DFT results

Formula  Case  Theory  Remark  Relative energy with respect to the ferroelectric Pca2_1 film [meV per formula unit]
Sn-substituted Hf0.5Zr0.5O2 with the tetragonal P42/nmc structure and an Sn cation fraction of 6.25%  film constrained in plane to the (111) net of the polar phase, biaxially strained by 0%, own lowest-energy orientation, alloy modeled by one Hf15Zr15Sn2O64 SQS  DFT (LDA)  the same calculation in r2SCAN+rVV10 missed its lab check  38.7
antipolar orthorhombic (Pbca) HfO2 with Gd on 6.25% of the cation sites and compensating vacancies on 1.56% of the O sites  clamped to the polar phase's (001) plane at -3% biaxial strain, in its own lowest orientation, one quasi-random Hf30Gd2O63 cell  DFT-r2SCAN  not checked against measurements  -79.8
monoclinic (P21/c) Hf0.5Zr0.5O2 with Sr on 3.12% of the cation sites and compensating vacancies on 1.56% of the O sites  clamped to the polar phase's (111) plane at +3% biaxial strain, in its own lowest orientation, one quasi-random Zr16Hf15SrO63 cell  DFT-PBEsol  not checked against measurements  -46.5
antipolar o-phase (Pbca) of Hf0.5Zr0.5O2 in which N replaces 3.12% of the host anions and charge-balancing vacancies take up 1.56% of the O sublattice  film constrained in plane to the (111) net of the polar phase, biaxially strained by +2%, own lowest-energy orientation, alloy modeled by one Hf16Zr16O61N2 SQS  DFT-PBEsol  not checked against measurements  -3.8